With rev-vdW-DF2, we obtain for an ordered monolayer of the carboxylic acid C3H6O2 (R-COOH → RCOO* + ½ H2, R = ethyl) on W(110) (clean surface) (packing density 3.54 molecules/nm², 1 per supercell) (remark: not checked against measurements) a bare-substrate work function of 5.06 eV.
With HSE06 on HSE06+D3(BJ) geometries, we obtain for a Hf atom (bonded to 8 O at 2.06 to 2.31 Å; 5.6 Å into the amorphous HfO2 from the interface) in a stack of monolayer WSe₂ capped with amorphous HfO₂ (remark: one small model of the interface) a Hf IAO charge (ground state) of 1.54 e.
With PBE0-D3(BJ)//ωB97X-D3(BJ), we obtain for the SiFBr + F channel of gas-phase SiF₂Br dissociation (remark: not checked against measurements) a ΔE_diss(0 K) of 4.60 eV.
With r2SCAN on HSE06 geometries, we obtain for a zinc-for-indium substitution (Zn_In) in cubic In₂O₃ (charge +1, spin 1, on the In site with 6 O at a mean 2.19 Å, about C2 symmetry, nucleus: In with 6 O at 2.13 to 2.29 Å, 4.79 Å from the atom with the most spin, mean of 2 alike) (remark: a lower, rearranged state exists; the isotropic part lacks core polarization) a ¹¹⁵In isotropic hyperfine constant of -36.0 MHz and an axial component of the ¹¹⁵In hyperfine tensor, (A∥ − a_iso)/2 of 1.04 MHz.